Simulation summary

crystal, space group, system, theory, remark, result, lab value
La3P2S, "C2/m, No. 12", -, DFT (PBEsol), -, average DOS within approximately ±0.4 eV of the Fermi level 0.312 states/eV per atom, -
PtMn, "P4/mmm, No. 123", under uniaxial strain of -0.8% in the [001] direction, DFT (r2SCAN), "doubtful: the run may have ended in a false, metastable or unconverged electronic or spin state", average DOS within approximately ±0.4 eV of the Fermi level 0.332 states/eV per atom; largest normal-mode wavenumber at the simulation cell's Brillouin-zone center 219.9 cm^-1; max. atomic spin moment ms 4.109 μ_B, "unstrained PtMn (P4/mmm): ordered moment 4.3 μB (for Mn, atomically ordered)"
YMnFeGe2, "I-4m2, No. 119", -, PBEsol+SOC, -, average DOS within approximately ±0.4 eV of the Fermi level 0.731 states/eV per atom; highest atom-resolved orbital moment mL in absolute value 0.071 μ_B, -
Co2NiFe3, "C2/m, No. 12", -, DFT-LDA, -, average DOS within approximately ±0.4 eV of the Fermi level 1.175 states/eV per atom; spin polarization around the Fermi energy -35.01 %; max. atomic spin moment ms 2.548 μ_B, -
Si3Ge2C, "Imm2, No. 44", -, DFT (PBEsol), -, average DOS within approximately ±0.4 eV of the Fermi level 0.104 states/eV per atom; largest normal-mode wavenumber at the simulation cell's Brillouin-zone center 742.6 cm^-1; enthalpy of mixing ΔH_mix from the Imm2 end members Si5C and Ge5C -45.48 meV per atom, -
Cu3Sn2Pb, "R32, No. 155", -, HSE12, -, average DOS within approximately ±0.4 eV of the Fermi level 0.289 states/eV per atom, -
BaHfSbP, "Cm, No. 8", -, DFT-LDA, -, average DOS within approximately ±0.4 eV of the Fermi level 0.305 states/eV per atom, -
W2TiMoSe8, "Pmm2, No. 25", "[010], [100] shear strain component = +0.75%", HSEsol+SOC, -, average DOS within approximately ±0.4 eV of the Fermi level 0.199 states/eV per atom, -
Mg3Y6Cu2Ni, "Cmmm, No. 65", -, vdW-DF3-opt2, -, average DOS within approximately ±0.4 eV of the Fermi level 0.862 states/eV per atom, -
Hf2ZrAu3Ag3Zn3, Imm2, -, DFT (r2SCAN), -, average DOS within approximately ±0.4 eV of the Fermi level 0.372 states/eV per atom; largest normal-mode wavenumber at the simulation cell's Brillouin-zone center 187.2 cm^-1; enthalpy of mixing ΔH_mix from the F-43m end members HfAuAgZn and ZrAuAgZn -0.358 meV per atom, -
Sc6SbAs3Se2, "C2, No. 5", -, DFT (PBEsol), -, average DOS within approximately ±0.4 eV of the Fermi level 0.353 states/eV per atom; shear modulus (VRH average) 55.99 GPa; VRH Young's modulus 138.3 GPa; isotropic Poisson ratio (VRH) 0.235; polycrystalline longitudinal sound velocity 5.567 km/s; polycrystalline shear wave velocity 3.275 km/s, -
TaPSe, Immm, -, DFT (r2SCAN), -, average DOS within approximately ±0.4 eV of the Fermi level 0.360 states/eV per atom, -
Hf6TeSe3, Amm2, -, r²SCAN+D3(BJ), -, average DOS within approximately ±0.4 eV of the Fermi level 0.355 states/eV per atom; largest normal-mode wavenumber at the simulation cell's Brillouin-zone center 210.9 cm^-1; enthalpy of mixing ΔH_mix from the I4/mmm end members Hf3Te2 and Hf3Se2 8.574 meV per atom, -
Sr2Ca2Ru4SiGe3, "I4mm, No. 107", +0.8% biaxial strain parallel to (001), MS-B86bl, -, average DOS within approximately ±0.4 eV of the Fermi level 0.395 states/eV per atom, -
CaGeIn4Se8, "R3m, No. 160", -, AM05, -, average DOS within approximately ±0.4 eV of the Fermi level 0.149 states/eV per atom, -
SrCo2Ge2, "Fmmm, No. 69", -, DFT (PBEsol), -, average DOS within approximately ±0.4 eV of the Fermi level 0.588 states/eV per atom; largest normal-mode wavenumber at the simulation cell's Brillouin-zone center 299.2 cm^-1, -
Sr3Al2Se6, "I4/mmm, No. 139", -, hybrid DFT (HSE06), -, average DOS within approximately ±0.4 eV of the Fermi level 0.059 states/eV per atom, -
BaAg2VS4, "I222, No. 23", -, DFT (PBEsol), -, average DOS within approximately ±0.4 eV of the Fermi level 0.331 states/eV per atom; spin polarization around the Fermi energy 86.63 %; shear modulus (VRH average) 12.76 GPa; VRH Young's modulus 35.06 GPa; max. atomic spin moment ms 0.907 μ_B; isotropic Poisson ratio (VRH) 0.374, -
Ca4YScS6, "C2/m, No. 12", keeping the Ca4YScSe6 lattice, BEEF-vdW, -, average DOS within approximately ±0.4 eV of the Fermi level 0.485 states/eV per atom, -
Ti, P6/mmm, -, vdW-DF-cx, -, average DOS within approximately ±0.4 eV of the Fermi level 1.143 states/eV per atom, -
YFe2Ge2, I4/mmm, -, r²SCAN+SOC, -, average DOS within approximately ±0.4 eV of the Fermi level 0.641 states/eV per atom; max. atomic spin moment ms 2.381 μ_B; highest atom-resolved orbital moment mL in absolute value 0.057 μ_B, -
Mn2Pd3Cu, "P4/mmm, No. 123", -, LDA (VWN), -, average DOS within approximately ±0.4 eV of the Fermi level 0.496 states/eV per atom; max. atomic spin moment ms 3.524 μ_B, -
ZrMo2N3, "R32, No. 155", -, WC, -, average DOS within approximately ±0.4 eV of the Fermi level 0.487 states/eV per atom, -
Sc4HfTiIr6, "C2/m, No. 12", "biaxially strained by +1% in the (100) plane, cell otherwise fixed", DFT (PBEsol), -, average DOS within approximately ±0.4 eV of the Fermi level 0.494 states/eV per atom; strain energy per atom 4.439 meV per atom; mean in-plane stress (negative in compression) 4.319 GPa, -